Calculated properties

formula; symmetry; system; method; remark; result
Si2 Ta1; P6222, no. 180; Na impurity, element-rich limits at μ_i = μ_i(pure element) or where a vacancy formation energy reaches zero, other compounds neglected; r2SCAN meta-GGA; this method missed its lab check; "activation energy for Si-vacancy-mediated diffusion at equilibrium under Ta-rich conditions, referenced to the most stable site 2.26 eV; Q (V_Si mechanism, equilibrium, Si-rich, from the most stable site) 3.48 eV"
α-AlF3(01-12) at its fivefold site; -; reaction Al* + 3 F* + 3 HBr(g) → Al vacancy + AlBr3(g) + 3 HF(g) at a top Al atom (originally bonded to 5 F), 1.92 nm² cell; HSE06-D3(BJ)//r2SCAN+rVV10; r2SCAN+rVV10 missed its lab check on which materials etch; total reaction energy per atom removed 5.62 eV
a-Al2O3 with an OH site density of 7.2 sites/nm²; -; reaction O-H* + PH2(tBu) → O-PH(tBu)* + H2 (PH2(tBu) = (tert-butyl)phosphine), 1.11 nm² supercell, gas pressure 10 Pa; transition-state theory on optB88-vdW//r2SCAN+rVV10; "r2SCAN+rVV10 missed its lab check on sticking probabilities; a lower path may exist; one patch of a glass that a learned potential made; the slab has a lower form; with estimated vibrations"; "activation energy for reaction out of the adsorbed state from the Arrhenius equation at 250 °C 2.37 eV; log10 of the rate constant from the adsorbed state in s⁻¹ at 250 °C -11.2; log10 of the reverse rate constant in s⁻¹ at 250 °C -7.7; lg of the reactive collision probability at the surface at 250 °C -19.7"
gas-phase dissociative ionization e⁻ + NEtMe2 → NEtMe⁺ (rearranged) + CH3 + 2 e⁻; -; parent molecule: ethyldimethylamine; r2SCAN-D4//ωB97X-D3(BJ); -; thermodynamic energy threshold E_thr at 0 K 8.21 eV
diamond-cubic Ge; -; complex formed by a substitutional P impurity and interstitial H, energetically preferred configuration in each charge state; HSE06 hybrid DFT; -; "change in defect formation energy at -1.5% volumetric strain under hydrostatic deformation, charge state 0 12 meV; change in defect formation energy at +1.5% volumetric strain under hydrostatic deformation, charge state 0 -14 meV; formation energy relative to the unstrained crystal at -2% biaxial strain in the (001) plane, most stable orientation, defect charge 0 11 meV; formation energy relative to the unstrained crystal at +2% biaxial strain in the (001) plane, most stable orientation, defect charge 0 -33 meV; change in defect formation energy at -1% strain under uniaxial stress along [110] for charge state 0, most favorable orientation -13 meV; change in defect formation energy at +1% strain under uniaxial stress along [110] for charge state 0, most favorable orientation -26 meV"
gas-phase reaction As(NHMe)3 → AsH(NHMe)2 + HN=CH2; -; -; PBE0-D3(BJ); not checked against measurements; "one-step enthalpic barrier at 298 K 204.7 kJ mol⁻¹; Δ‡S (one step, 298 K, 1 bar) -3 J/(mol K)"
the reaction Al(Me-amd)Cl* → AlCl* + Me-amd* on Al-terminated θ-CuAl2(001); -; Me-amd: N,N'-dimethylacetamidinate; RPBE//rev-vdW-DF2; the saddle has no imaginary mode on a rigid slab; activation barrier relative to the adsorbed reactant 0.26 eV
amorphous InGaZnO4 generated with a cooling rate of 270 K/ps; -; pristine, quenched model 3; r2SCAN ΔSCF; "such values missed their lab check; a learned potential made the glass"; "avg. O 1s − In 3d BE separation shift (sample minus In2O3 crystal) 0.07 eV; shift in the mean binding-energy separation (O 1s minus Ga 2p) with respect to crystalline β-Ga2O3 -0.32 eV; avg. O 1s − Zn 2p BE separation shift (sample minus ZnO crystal) -0.31 eV"